First-principles data

## Al1 Y2 Zn1 [Amm2], substitutional Li on the Zn site, site fraction 1/6
r2SCAN+SOC results
remark: doubtful: it includes the strain energy of another functional's geometry
energy of substitution: 1.09 eV

## TaPdZn2 [P4/mmm], (110) surface, 8.1 Å film
MS-PBEl results
WF: 4.40 eV

## Y2Ru3CoSi4 [P-4m2], neutral Co-on-Ru antisite (site 3 of 3), 30-atom cell
GGA-PBEsol results
electronic density of states near the Fermi level (within about 0.4 eV): 0.475 states/eV per atom

## In3 Ni7 [C2/m]
HSE results
remark: doubtful: it includes the strain energy of another functional's geometry
formation energy from the elements: -0.05 eV per atom

## La1 Rh1 Sn2 [Cmcm], (100) face, film thickness 11.3 Å
r²SCAN results
electronic density of states near the Fermi level (within about 0.2 eV): 0.650 states/eV per atom

## Ir2 Mg3 Si2 Zn1 [P3m1]
optB86b-vdW results
electronic density of states near the Fermi level (within about 0.4 eV): 0.254 states/eV per atom

## zirconium monogermanide [Pnma], substitutional Sb on the Ge site, site fraction 1/16
DFT-LDA results
remark: doubtful: it includes the strain energy of another functional's geometry
energy of substitution: 1.08 eV

## Ba1 In1 Sn1 Zn2 [P4/nmm], (100) face, film thickness 7.0 Å
r²SCAN results
WF: 3.48 eV

## Se1 Te3 W2 [P2/m], atomically thin sheet, 2L
HSE results
calculated E_g^dir: 1.514 eV
direction-averaged hole mass m_h (harmonic mean): 1.827 m_0

## Nb2 Ti1 [I4/mmm], (001) face, film thickness 9.6 Å
r²SCAN results
⟨d_NN⟩: 2.775 Å
film thickness measured between the outermost atomic centers: 7.779 Å
minimum nearest-neighbour distance: 2.748 Å

## Ag1 In1 Pd5 Sb1 [I4mm]
HSE results
remark: doubtful: the cell and its end members may not have kept one structure
formation energy referenced to the I4/mmm phases of Ag₆InSb and Pd₆InSb: -66.00 meV atom⁻¹

## Ta3B2, (101) film, about 9 Å thick, with Hf for the outermost Ta
GGA-PBEsol results
WF: 3.69 eV

## Mo5 Sc1 [Cmmm], neutral Sc vacancy, 36-site supercell, μ_Sc at the Sc-rich limit
r²SCAN results
formation energy E_f: 3.58 eV

## Pb4 S4 Se3 Sn4 Te1 [Cm]
GGA-PBEsol results
cell volume per atom: 26.4 Å³/atom

## aluminum diboride [P6/mmm], (112̄0) face, film thickness 6.0 Å
vdW-DF3-opt2 results
calculated bandgap energy: 0.00 eV

## K1 Na1 Pd1 S2 [Cmc2₁], (010) face, film thickness 22.0 Å
r²SCAN results
electron affinity (EA): 3.36 eV